DFT results

1. Ta₂AlC on top of CdZnTe₂(001): r2SCAN with HSE06 band edges (remark: this method failed its lab check) electron barrier 0.37 eV, hole barrier 1.10 eV
2. R-3m Ca2Pt3O8(0001) on 4H SiC(0001)A: r2SCAN+rVV10 with HSE06 band edges valence offset (film less substrate) -0.59 eV, conduction offset (film less substrate) -0.77 eV
3. film of a-Ge₀.₉Si₀.₁O₂ on 4H-SiC: dielectric-dependent PBE0 (remark: a learned potential made the glass) theoretical insulator gap 7.262 eV
4. IrSi on top of AlAs(001): r²SCAN interface energy 1.37 J/m²
5. largely disordered Ti₃Tl on top of a-ZrO₂, with 2 interfacial O atoms per nm²: r²SCAN (remark: a learned potential made the glass) work function of the parted electrode 3.740 eV, unrelaxed work of separation 3.512 J/m²
6. Ti₃AlN(100)/NaMgAs(001): r2SCAN+rVV10 shortest distance across 2.36 Å, interface dipole 2.04 eV
7. film of a-Al₂O₃ on GaSb: r2SCAN with hybrid band edges (remark: a learned potential made the glass; this method failed its lab check) electron barrier 2.362 eV, hole barrier 4.372 eV
8. P4/mmm CoPt(001) on Im-3m Na(100): r2SCAN+rVV10 work of separation 1.81 J/m², shortest distance across 2.82 Å, contact potential 2.55 eV
9. CuPd(110)/La₂SiO₅(100): r2SCAN+rVV10 (remark: this method failed a lab check: a work of adhesion's change between two substrates) work of separation 1.14 J/m², work of adhesion (at most twice the metal's surface energy) 1.14 J/m², contact angle 115 degrees
10. TiSi₂(111) [Fddd]/AgInTe₂(110): r2SCAN+rVV10 (remark: this method failed a lab check: work of separation) work of separation 0.75 J/m²
11. NdCd(110)/GdScO₃(100): r2SCAN+rVV10 (remark: this method failed a lab check: work of separation) work of separation 1.76 J/m²
12. Cu₃Sn(100)/Zr(0001): r2SCAN+rVV10 work of separation 3.44 J/m², shortest distance across 2.72 Å, contact potential 0.33 eV
13. PbTiO₃/NaTa₀.₇₅Nb₀.₂₅O₃ interface on PbTiO₃(001): a dielectric-dependent hybrid+SOC hole barrier from the first layer into the second 1.268 eV, theoretical first layer's gap 2.467 eV, theoretical second layer's gap 3.913 eV
14. Al₂TiO₅(010)/ferroelectric orthorhombic HfO₂(110) interface: r2SCAN+rVV10 with HSE06 band edges valence offset (film less substrate) 0.17 eV, conduction offset (film less substrate) -1.15 eV
15. NbSn2 on 4H-SiC(000-1): r2SCAN with HSE06 band edges (remark: this method failed its lab check) electron barrier 2.17 eV, hole barrier 0.96 eV
16. AlP(110)/Rb₂S₅(001) interface: r2SCAN+rVV10 with HSE06 band edges valence offset (film less substrate) 0.33 eV, conduction offset (film less substrate) -0.16 eV
17. AuSn(0001)/Mg₂Ge(111): r2SCAN+rVV10 shortest distance across 2.49 Å, interface dipole 1.46 eV
18. PtAl₂ on top of GaP(100): r2SCAN with HSE06 band edges (remark: this method failed its lab check) electron barrier 1.27 eV, hole barrier 0.96 eV
19. Ru(0001)/B-terminated W₂B(001): r2SCAN+rVV10 (remark: this method failed its lab check) work of separation 5.01 J/m², work of adhesion (at most twice the metal's surface energy) 5.01 J/m², contact angle 57 degrees
20. BaZrO₃(100)/Si(100) interface: r2SCAN+rVV10 with HSE06 band edges valence offset (film less substrate) -3.16 eV, conduction offset (film less substrate) 0.40 eV
21. film of Sb(0001) on BaNiO₃(101̄0): r2SCAN+rVV10 with HSE06 band edges (remark: this method failed a lab check: a barrier's change between two metals on one substrate) electron barrier 1.21 eV, hole barrier 1.99 eV
22. Fm-3m NaF(100) on Amm2 BaTiO3(100): r2SCAN+rVV10 work of separation 0.70 J/m², shortest distance across 2.09 Å, interface dipole -1.42 eV
23. Amm2 BaTiO3(010) on Fd-3m Mg2GeO4(110): r2SCAN+rVV10 work of separation 3.05 J/m², shortest distance across 1.77 Å, interface dipole -1.40 eV
24. monoclinic Al₂O₃(100)/KNbO₃(100) interface: r2SCAN+rVV10 with HSE06 band edges valence offset (film less substrate) 0.22 eV, conduction offset (film less substrate) 3.56 eV